First-principles data

Formula, System, Theory, Remark, Initial-state O 1s binding-energy shift (relative to its element's mean in the defect-free film) [eV], Initial-state O 1s binding-energy shift (relative to the same atom without the defect) [eV]
amorphous Ga-Zn oxide (Ga:Zn = 5:1), "O atom (bonded to 2 Ga and 1 Zn; 3.27 Å from the defect) at an O vacancy holding one H (charge +1; as H on metal; the missing O was bonded to 3 Ga; nearest metals Ga at 1.7 Å, Ga at 1.8 Å, Ga at 2.2 Å, Ga at 3.5 Å and Ga at 3.5 Å)", r2SCAN, "not checked against measurements; a learned potential made the glass; without the cell's charged background, about 0.2 eV higher per unit of positive charge; with the core hole its sign may differ", -0.54, 0.15